Calculated properties

1. amorphous HfO2 with 6.7×10¹⁴ OH/cm², reaction [C4H9S]* + HfCp2Me2 → Me* + [C4H9S]Hf(C5H5)2Me (HfCp2Me2 = bis(cyclopentadienyl)dimethylhafnium) at a full inhibitor layer of butanethiol (bound by BuSH + OH* → C4H9S* + H2O; 3.3 per nm²), 1.19 nm² supercell: rev-vdW-DF2//r2SCAN+rVV10 (remark: not checked against measurements; an unconfirmed saddle; one patch of a glass that a learned potential made) energy of the transition state with respect to the separated reactants 0.62 eV, Ea from the adsorbed state 1.23 eV
2. porous OSG (SiCOH) network of composition Si27C18O45H54 with three Si atoms for every two methyl groups, reaction Si-CH3 + HF → Si-F + CH4 of one molecule with one Si-CH3 bond, averaged over 3 representative bonds: r2SCAN+rVV10 (remark: barely checked against measurements; the glass is a bond-switching model; probably about 0.2 eV too low, to judge by coupled cluster on molecules) ETS (vs. free gas + empty glass) 1.41 eV, activation barrier ΔE‡ referenced to the molecule's most stable precursor state at the bond 1.83 eV